r²SCAN-D4/SMD//B3LYP-D4 predicts that the aqueous cleavage of the Y-O bond of Y(OH)2(H2O)-OY(OH)2(H2O) (a cluster model of Y2O3) by H2O2 (keeping its O-O bond) (3 further explicit waters, etchant at 1 mol/L, a path on which the metal first binds the new group) (remark: this method missed its lab check; the change with temperature is unreliable; the metal has fewer neighbors than in many solids, so may react far more easily than its film; the metal may hold too few waters; ωB97M-V's barriers on metals are below measured ones; forms with a further bridge, which can be much lower, were left out) has a log10 of the Eyring rate per bond in s⁻¹ (80 °C, 1 mol/L of etchant) of 5.8.